DFT results

According to PET-OMat-S (machine-learned potential), Ag₃Na₂P₂Rb (space group C2/m, no. 12) has a mean atomic volume of 24.6 Å³ per atom.

At the HSE06 hybrid DFT level, AsInS₃ (space group Immm, no. 71) shows a mean atomic volume of 27.6 Å³ per atom.